Calculated properties

PBE0-D3(BJ)//ωB97X-D3(BJ) predicts that the gas-phase abstraction Si(CH3)3(N(CH3)2) + CH3 → Si(CH2)(CH3)2(N(CH3)2) + CH4 has an enthalpy of reaction at 298 K of -16.3 kJ/mol.

ωB97M(2)//PBE0-D3(BJ) gives the gas-phase reaction Mo(CH2CHCH2)4 → Mo(CH2CHCH2)2 + CH2CHCH2CH2CHCH2 (remark: not checked against measurements; far from the other functionals; a ground state's spin is unsure) a reaction enthalpy at 298 K of 271.3 kJ/mol.